[r2SCAN on HSE06 geometries] indium(III) phosphide (InP), Mn_In, charge -1, spin 5/2, about Td symmetry, nucleus: P with 4 In at 2.55 to 2.57 Å, 4.89 Å from the atom with the most spin, mean of 12 alike (remark: the isotropic part lacks core polarization): isotropic ³¹P hyperfine coupling a = 0.68 MHz, axial ³¹P hyperfine coupling b (A∥ = a + 2b) = 0.24 MHz
[HSE] gallium(III) phosphide (GaP), H_i–Te_P pair, charge +1, spin 1/2, about Cs symmetry, nucleus: P with 4 Ga at 2.36 Å, 2.36 Å from the atom with the most spin (remark: this charge is never the stable one; the isotropic part lacks core polarization): isotropic ³¹P hyperfine coupling a = 68.9 MHz, axial ³¹P hyperfine coupling b (A∥ = a + 2b) = 11.4 MHz